Computed values

LaZnHfAs3 in P21/m, neutral Zn interstitial, 24-atom cell
functional: HSE06
average DOS within approximately ±0.4 eV of the Fermi level: 0.182 states/eV per atom

Sn3PtS8 in No. 10, atomically thin sheet, 1-layer slab
functional: HSE06+D3
computed smallest direct gap: 2.622 eV

Zn8STe7 in No. 160, neutral missing Zn atom (site 5 of 8), 48-atom simulation cell
functional: r2SCAN
remark: doubtful
computed largest gap near EF: 0.613 eV

helvite (Be3Mn4Si3O12S)
functional: TASK
remark: not the ground state
maximum spin magnetic moment on a single atom: 4.609 Bohr magnetons

Sn4GeSi9 in Cm
functional: r2SCAN
lattice constant a: 7.038 Å
unit-cell edge length b: 4.063 Å
length of lattice vector c: 23.70 Å

SrPtGa in No. 187, (11-20)-oriented surface, 10.8 Å thick layer
functional: HSE06
E_vac − EF: 3.29 eV

Ba5Nb4O15 in No. 164, Re on the Nb site (6-fold site), 1/4 substitution
functional: r2SCAN+rVV10
net spin magnetisation per cell: 2 Bohr magnetons
maximum spin magnetic moment on a single atom: 0.999 Bohr magnetons

VSe2, I substituting for Se in a sheet, 12.5% I
functional: HISS
computed gap between the highest occupied and lowest unoccupied levels: 1.213 eV
net spin magnetisation per cell: 5 Bohr magnetons
maximum spin magnetic moment on a single atom: 1.793 Bohr magnetons

RbScO2 in No. 122, (110)-oriented surface, 8.4 Å thick layer
functional: r2SCAN+D3(BJ)
computed smallest direct gap: 3.206 eV

Ti10Mn8FeRu in No. 139
functional: PET-OMat-S (machine-learned potential)
enthalpy of formation: -0.35 eV/atom

MnGaSi in No. 139, neutral missing Ga atom, 30-atom simulation cell
functional: r2SCAN+rVV10
average DOS within approximately ±0.4 eV of the Fermi level: 0.566 states/eV per atom

NbCo in No. 194, (10-10)-oriented surface, 4.3 Å thick layer
functional: PBEsol+SOC
E_vac − EF: 4.31 eV

MgScCo4B4 in No. 123, Ag on the Mg site, 1/4 substitution
functional: r2SCAN
average DOS within approximately ±0.4 eV of the Fermi level: 0.346 states/eV per atom

TaPt6Al in P4/mmm, neutral Al vacancy, 32-atom cell
functional: MS-PBEl
average DOS within approximately ±0.4 eV of the Fermi level: 0.422 states/eV per atom

AgIn2Te3I in Cm, (010) surface, 8.9 Å film
functional: r2SCAN
specific surface energy: 0.32 J/m²

Ca4PdAg in No. 124, Ni on the Pd site, 1/4 substitution
functional: HSE06
average DOS within approximately ±0.4 eV of the Fermi level: 0.573 states/eV per atom